[r2SCAN meta-GGA] orthorhombic Cu2La3Rh2Si4 (Immm): orbital-resolved DOS at EF for La 5d (eV⁻¹ per La atom) = 0.99, orbital-resolved DOS at EF for La 4f (eV⁻¹ per La atom) = 0.070, orbital-resolved DOS at EF for Rh 4d (eV⁻¹ per Rh atom) = 0.39, orbital-resolved DOS at EF for Cu 3d (eV⁻¹ per Cu atom) = 0.11, orbital-resolved DOS at EF for Si 3p (eV⁻¹ per Si atom) = 0.27
[r2SCAN meta-GGA] monoclinic S5Y6Zn (C2/m): orbital-resolved DOS at EF for Y 4d (eV⁻¹ per Y atom) = 0.49, orbital-resolved DOS at EF for Zn 3d (eV⁻¹ per Zn atom) = 0.016, orbital-resolved DOS at EF for S 3p (eV⁻¹ per S atom) = 0.067